Task: estimate the DFT-r2SCAN result for Sr4Y3Sc5O16 (Pm).
Answer: electron band mass 0.87 m_e

Q: What does DFT-r2SCAN give for Pb3HgSTe3 (R3m) (remark: doubtful: the gap is so narrow that the bands may be inverted)?
A: The electron band mass is 0.19 m_e.

Q: What does DFT-PBEsol give for MgAg2SnS4 (P-42m)?
A: The electron band mass is 0.12 m_e.

Q: What does WC give for Zn4SSeTe2 (Cm)?
A: The electron band mass is 0.08 m_e.